Simulation summary

According to r2SCAN, Co2Pd2Ni5 [C2/m] has a ρ of 9.864 g cm⁻³, a mean distance to the closest neighbouring atom of 2.464 Å, an a-axis lattice constant of 10.75 Å, a b-axis length of 3.622 Å, a cell parameter along the c axis of 5.688 Å and a β (conventional cell) of 108.4 degrees.

According to HSE06, Au on the Pd site (next to 8 Pd and 4 W) in tetragonal WPd₇ [I4/mmm, tetragonal] (1/28 substitution) (remark: doubtful: it includes the strain energy of another functional's geometry) has a substitutional energy of 0.92 eV.

At the HISS+SOC level, the rhombohedral LaIrAl₂ (112̄0) surface [R3m, rhombohedral] (slab thickness = 6.5 Å) shows a calculated electronic band gap of 0.00 eV.

According to PBEsol0, a neutral Al vacancy (next to 3 P and 1 Sb) in Al4PAsSb2 [P3m1] (32-atom cell) has a calculated largest energy gap near the Fermi level of 0.982 eV and a calculated HOMO-LUMO gap of 0.000 eV.

At the PET-MAD-S 1.6 (machine-learned potential) level, orthorhombic La₃SnSb₂ [Immm, orthorhombic] shows an average volume per atom of 35.3 Å³/atom.

According to r2SCAN, the tetragonal Sc₄TiIn₅ (110) surface [P4/mmm, tetragonal] (slab thickness = 8.8 Å) has a maximum local spin moment of 1.198 μB and a spin polarization near EF of -40.62 %.

According to r2SCAN, a neutral vacant Hg site (site 1 of 3) in monoclinic ordered Hg₀.₇₅Zn₀.₂₅Se₀.₅Te₀.₅ [Pm, monoclinic] (32 atoms/cell) has an average outward movement of the atoms coordinating the defect site of -0.303 Å and a maximum host-atom displacement Δr_max of 0.593 Å.

At the PBEsol level, In on the Zn site in monoclinic Cd₂ZnWO₆ [P2₁/c, monoclinic] (1/4 substitution) shows a substitutional energy of 0.60 eV.